Simulation summary

MgIr3 [P63/mmc, hexagonal]
functional: DFT-r2SCAN
D_calc: 17.20 g/cc
decomposition energy (negative if stable): 206 meV per atom
E_coh per atom: 5.84 eV atom⁻¹
N(EF): 1.40 per eV per atom

Ba3Lu4O9 [R3, rhombohedral]
functional: DFT-r2SCAN
D_calc: 8.07 g/cc
decomposition energy (negative if stable): -12 meV per atom
E_coh per atom: 6.55 eV atom⁻¹

Cu2CdSiSe3S [Cm, monoclinic]
functional: DFT-r2SCAN
D_calc: 5.18 g/cc
decomposition energy (negative if stable): 7 meV per atom
E_coh per atom: 3.52 eV atom⁻¹

wurtzite gallium bismuthide [P63mc, hexagonal]
functional: HSE06+D3
D_calc: 7.61 g/cc
decomposition energy (negative if stable): 47 meV per atom

Mg2In2SeS4 [P-3m1, trigonal]
functional: vdW-DF3-opt2
D_calc: 3.89 g/cc
decomposition energy (negative if stable): 49 meV per atom

SbTeSe4 [P2/m, monoclinic]
functional: vdW-DF-cx
D_calc: 5.96 g/cc
decomposition energy (negative if stable): 33 meV per atom
N(EF): 0.34 per eV per atom

SrVTeO6 [P312, trigonal]
functional: DFT-r2SCAN
D_calc: 4.87 g/cc
decomposition energy (negative if stable): 22 meV per atom
E_coh per atom: 5.09 eV atom⁻¹

Sc3Ir2 [I4/mmm, tetragonal]
functional: DFT-r2SCAN
D_calc: 9.10 g/cc
decomposition energy (negative if stable): 54 meV per atom
E_coh per atom: 6.17 eV atom⁻¹
N(EF): 0.49 per eV per atom

alpha-NaVO3 [C2/c]
functional: r²SCAN+rVV10
D_calc: 3.01 g/cc
decomposition energy (negative if stable): -38 meV per atom
E_coh per atom: 5.44 eV atom⁻¹
experiment: density 2.91 g/cm³ (α, monoclinic, single crystal, directly measured)

HfNb2C3 [P-3m1, trigonal]
functional: DFT-r2SCAN
D_calc: 9.52 g/cc
decomposition energy (negative if stable): -3 meV per atom
E_coh per atom: 7.82 eV atom⁻¹
N(EF): 0.26 per eV per atom

SrMg2Bi2 [P-3m1, trigonal]
functional: r²SCAN+rVV10
D_calc: 5.82 g/cc
decomposition energy (negative if stable): -105 meV per atom
E_coh per atom: 2.89 eV atom⁻¹

Y4Ir7Ga6 [Im-3m, cubic]
functional: DFT-r2SCAN
D_calc: 12.02 g/cc
decomposition energy (negative if stable): 8 meV per atom
E_coh per atom: 5.74 eV atom⁻¹
N(EF): 0.47 per eV per atom

BaGa2B2O7 [Cmcm, orthorhombic]
functional: DFT-r2SCAN
D_calc: 4.59 g/cc
decomposition energy (negative if stable): -7 meV per atom
E_coh per atom: 5.90 eV atom⁻¹

GeS2 [I-42d]
functional: DFT-r2SCAN
D_calc: 3.13 g/cc
decomposition energy (negative if stable): 7 meV per atom
E_coh per atom: 3.66 eV atom⁻¹
experiment: GeS2 (orthorhombic, Fdd2): density 2.942 g/cm³ (287 K); GeS2 (phase not stated): cohesive energy 3.63 eV per atom (heats of formation)

CaCe2N3 [P63/mmc, hexagonal]
functional: DFT-r2SCAN
D_calc: 6.23 g/cc
decomposition energy (negative if stable): 37 meV per atom
E_coh per atom: 5.61 eV atom⁻¹
N(EF): 0.67 per eV per atom

orthorhombic indium molybdate
functional: r²SCAN+U
D_calc: 3.74 g/cc
decomposition energy (negative if stable): -34 meV per atom